DFT results

| Formula | System | Functional | Remark | Result |
|---|---|---|---|---|
| Si(001)-(2×1):Br surface, apart from the reacting sites | reaction BH3(g) → BH2* + H* (dissociative adsorption) at the two atoms of one dimer (bare Si and bare Si), 2.36 nm² cell | r2SCAN+rVV10 | - | length of the new B-Si bond in the product 1.95 Å; length of the new H-Si bond in the product 1.49 Å |
| H-covered Si(001)-2×1, with one Ge atom just under the site | reaction BH3(g) + H* → BH2* + H2(g) (exchange with a surface group; the two bonds swap partners) at a surface Si atom, 2.36 nm² cell | r2SCAN+rVV10 | other bonds change too | length of the new B-Si bond in the product 1.92 Å |